Computed values

r2SCAN predicts that Al2NP [P3m1] has a heat of formation of -0.84 eV atom⁻¹.

PBEsol gives Bi$_2$Sn$_6$AuAg [P2, No. 3] a heat of formation of -0.04 eV atom⁻¹.

MACE-MPA-0 (machine-learned potential) gives Au$_4$Si$_3$ [R$\bar{3}$m, No. 166] (remark: doubtful: it includes the strain energy of another functional's geometry) a heat of formation of 0.14 eV atom⁻¹.

PET-MAD-S 1.6 (machine-learned potential) predicts that Hg$_3$PSb [Pmm2, No. 25] has a heat of formation of 0.33 eV atom⁻¹.

LDA predicts that Pt$_3$Ti$_3$Ge$_2$Si [C222, No. 21] (remark: doubtful: it includes the strain energy of another functional's geometry) has a heat of formation of -0.92 eV atom⁻¹.

PBEsol predicts that YSi$_2$NbO$_8$ [I$\bar{4}$, No. 82] has a heat of formation of -2.92 eV atom⁻¹.

PET-MAD-S 1.6 (machine-learned potential) predicts that BaCdBiF [P4/nmm] has a heat of formation of -1.96 eV atom⁻¹.

PBE gives Al$_4$ZnMgSe$_8$ [F$\bar{4}$3m, No. 216] a heat of formation of -0.88 eV atom⁻¹.